Simulation summary

We ran LDA on rock salt Al0.75Sc0.25N with Gd on 12.5% of the cation sites (stress-free, one quasi-random Al30Sc12Gd6N48 cell) (remark: the same calculation in r2SCAN+rVV10 missed its lab check) and found that its total energy difference with respect to the wurtzite phase is 120.6 meV per formula unit.